Computed values

Formula	Space group	Case	Theory	Result
Rb4SeS4	P-43m	-	PBEsol	conduction-band effective mass 1.87 m_e
ordered Mg<sub>0.5</sub>Zn<sub>0.5</sub>O	#26	[100] axis strained uniaxially by +3%	PBEsol	V/N 11.9 Å^3/atom
ScCu<sub>2</sub>GaO<sub>4</sub>	#164	-	LDA	V/N 11.4 Å^3/atom
Mg<sub>2</sub>Co<sub>3</sub>Pt<sub>3</sub>C<sub>2</sub>	#115	-	PBEsol	V/N 12.5 Å^3/atom